Q: What does r2SCAN give for CsPbAs (R3m, no. 160)?
A: The energy of formation is -0.48 eV per atom.

Q: What does SOGGA give for Na2SrSeS (P-3m1, no. 164) (superlattice, 2/2 stacking)?
A: The energy of formation is -1.40 eV per atom.

Q: What does vdW-DF2 give for TiCoCu (Cmcm, no. 63) (remark: doubtful: it includes the strain energy of another functional's geometry)?
A: The energy of formation is -0.23 eV per atom.

Q: What does r2SCAN give for Cr2FeGa (Immm)?
A: The energy of formation is 0.24 eV per atom.